formula; space group; case; functional; remark; maximum zone-center phonon frequency (no LO-TO splitting) [1/cm]
ordered Sn0.25Si0.75; R3m, #160; -; DFT-PBEsol; without LO-TO splitting; 464
MgCu3PdV3; P4mm, #99; -; PET-MAD-S 1.6 (machine-learned potential); without LO-TO splitting; 358
rock-salt yttrium monoselenide; -; (001)-plane biaxial strain: -2.4%; DFT (LDA); without LO-TO splitting; 255
MoNbSe2Te2; P2/m, #10; -; SevenNet-l3i5 (machine-learned potential); without LO-TO splitting; 257